[PBEsol+SOC] NbTi2 (space group Fd-3m): net moment = 0.50 μB per atom
[WC] Gd2ScInO (space group P4/mmm) (remark: not the ground state): net moment = 2.84 μB per atom